{"formula": "α-cristobalite SiO₂(101) with 4.9 single Si-OH groups per nm²", "case": "etch step (*O)3Si(OH) + HCl(g) + H2O(g) → (*O)3SiCl + H2O(g) + H2O(g) (HCl replacing OH, with H2O as the proton's relay), periodic surface cell, 1.63 nm² in area", "xc": "r²SCAN+rVV10", "ZPE correction to the coadsorption energy of the two reactant molecules before reaction [eV]": 0.25, "ZPE correction to the reaction energy (separated reactants → separated products) [eV]": 0.04}
{"formula": "Si(111) with a monolayer of H (one on each outermost Si atom)", "case": "etch step (*Si)GeH3 + HF(g) + H2O(g) → *SiH + GeH3F(g) + H2O(g) (HF breaking the last Ge-Si back bond, with H2O as the proton's relay), simulation box with 1.15 nm² in-plane area", "xc": "r²SCAN+rVV10", "ZPE correction to the coadsorption energy of both molecules before reaction [eV]": 0.13, "ZPE correction to the reaction energy (separated reactants → separated products) [eV]": 0.01}
{"formula": "OH/NH-terminated β-Si₃N₄(0001) (6.0 OH/nm², 6.0 NH/nm²)", "case": "etch step (*N)2SiF2 + HF(g) + NH3(g) → (*N)SiF3 + *NH + NH3(g) (HF breaking the Si-N back bond, with NH3 as the proton's relay; once the site has reacted with 1 HF; the site also has a dative bond to *NH2), simulation box with 1.50 nm² in-plane area", "xc": "r²SCAN+rVV10", "remark": "a lower adsorbed state, with the proton already passed, may exist; a proton is already shared or passed in the adsorbed state; the surface is metastable, as it has a lower form", "ZPE correction to the coadsorption energy of both molecules before reaction [eV]": 0.17}
{"formula": "ZrO₂(1̄11) (monoclinic, fluorinated surface, 18.0 F/nm²)", "case": "etch step *ZrF5 + *O + HF(g) + H2O(g) → *ZrF5-F + *O-H + H2O(g) (HF splitting its H-F bond over ZrF5 and O, with H2O as the proton's relay), periodic surface cell, 1.33 nm² in area", "xc": "r²SCAN+rVV10", "remark": "the surface is metastable, as it has a lower form", "ZPE correction to the coadsorption energy of the two reactant molecules before reaction [eV]": 0.22}